Simulation summary

tetragonal RbAlH4 [I-4m2] by PBEsol => atomic volume 16.4 Å3/atom
rhombohedral sodium lanthanum sulfide [R-3m] by PBE+D3(BJ) (remark: doubtful: it includes the strain energy of another functional's geometry) => formation energy from the elements -2.00 eV atom⁻¹
TaMoN2 [P4/mmm] by PBEsol => computed band gap 0.00 eV
orthorhombic BaPbZr2O6 [Pmm2], +1.5% uniaxial strain along [001] by MACE-MPA-0 (machine-learned potential) => elastic strain energy 1.414 meV atom⁻¹, uniaxial stress (+ tensile, − compressive) 1.824 GPa
Ba3HfSn2O9 [P4/mmm], -1% uniaxial strain along [110] by PET-MAD-S 1.6 (machine-learned potential) => elastic strain energy 1.083 meV atom⁻¹, uniaxial stress (+ tensile, − compressive) -2.494 GPa
trigonal CSi5 [P3m1] by LDA => formation energy from the elements 0.27 eV atom⁻¹
Mg3FeTe4 [P-4m2], +2.4% biaxial strain in the (110) plane by LDA => unit cell dimension a 4.393 Å, unit-cell edge length c 12.70 Å, volumetric mass density 4.338 g/cm^3, mean distance to the closest neighbouring atom 2.682 Å, minimum distance from Te to its nearest neighbors 2.546 Å, maximum first-shell Te–neighbour separation r_max 2.784 Å
rhombohedral NaLiTaNbSe6 [R3] by PBE => formation energy from the elements -0.74 eV atom⁻¹
tetragonal potassium tetrabromoplatinate(II) [P4/mmm], +2.4% biaxial strain in the (001) plane, other dimensions held by B3LYP => computed lowest direct band-gap energy E_dir 3.187 eV
cubic potassium hexafluoropalladate(IV) [Fm-3m] by SevenNet-0+D3(BJ) (machine-learned potential) => lowest optical-branch frequency at the BZ center (negative for an imaginary mode) 24.15 cm⁻¹
hexagonal CaPd5 [P6/mmm] by r2SCAN+rVV10 => K_0 136 GPa
trigonal YGa2Al3N6 [P3m1] by PET-OMat-S (machine-learned potential) (remark: doubtful: the cell is unstable against strain in DFT) => c44 6.24 GPa, isotropic Poisson ratio (VRH) 0.386
PbGeO2 [Cm] by LDA => computed band gap 1.43 eV
galena (PbS) [Fm-3m] by PBE => computed lowest direct band-gap energy E_dir 0.500 eV [observed: smallest direct gap 0.41 eV (rocksalt, 300 K)]
orthorhombic CrTiZrN3 [Imm2], +2% biaxial strain in the (001) plane, other dimensions held by PBE => DOS within ~0.2 eV of E_F 0.356 states/eV per atom, spin polarisation near the Fermi level -19.64 %, maximum atom-resolved spin moment 2.241 Bohr magnetons, elastic strain energy 13.88 meV atom⁻¹, average in-plane normal stress (+ tensile, − compressive) 10.53 GPa
rhombohedral MgCdSn2O6 [R3], +3% biaxial strain in the (0001) plane by PBE => computed band gap 1.23 eV
Ba2Zr2Ni3O8 [I4/mmm] by PBEsol => volumetric mass density 6.209 g/cm^3, mean distance to the closest neighbouring atom 2.093 Å, unit cell dimension a 3.822 Å, unit-cell edge length c 27.88 Å, average distance from the Ba site to its 4 nearest neighbors 2.444 Å
spinel Ga2ZnO4 by MACE-MPA-0 (machine-learned potential) => formation energy from the elements -1.94 eV atom⁻¹
rhombohedral Hf2IrAgSn2 [R3m], +1.6% uniaxial strain along [1-100], other dimensions held by LDA => directional harmonic mean hole mass ⟨1/m_h*⟩⁻¹ 0.405 mₑ, elastic strain energy 3.594 meV atom⁻¹, uniaxial stress (+ tensile, − compressive) 3.550 GPa
AlInO3 [R-3] by PBEsol => Debye temperature Θ_D from the average sound velocity 592.4 K
TaNbP2 [P-6m2] by PBE => volumetric mass density 8.609 g/cm^3, mean distance to the closest neighbouring atom 2.542 Å, unit cell dimension a 3.398 Å, unit-cell edge length c 6.479 Å, average distance from the P site to its 6 nearest neighbors 2.544 Å
SnSSe, atomically thin sheet by HSE06 => computed band gap 1.72 eV
Ti2Se3S3, atomically thin sheet, on the lattice of Hf2Se3S3 by MACE-MPA-0 (machine-learned potential) (remark: doubtful; without LO-TO splitting) => top zone-centre optical mode 503 cm⁻¹
monoclinic Mg2Sc2AlGaO8 [Pm], -0.8% uniaxial strain along [100] by LDA => computed lowest direct band-gap energy E_dir 3.873 eV